With SG4, we obtain for NiRh₄ (space group I4/m) (5 GPa) a volume of 12.7 Å³ per atom.